[r2SCAN ΔSCF on r2SCAN+rVV10 geometries] hydroxylated monoclinic HfO2 (-111) facet with 2.3 terminal OH and 2.3 μ-OH groups per nm², Cl atom (bonded to S, and to Hf of the surface) of intact adsorbed SOCl2, coverage 0.76 × 10¹⁴ cm⁻² (remark: its lab check passed, but had no case like this; partly dissociated, with a bond stretched by over 18%; at best metastable, as a reacted form is lower): core-level Cl 2p3/2 binding energy (from the vacuum level of the adsorbate-free surface, calibrated to one measured line) = 203.38 eV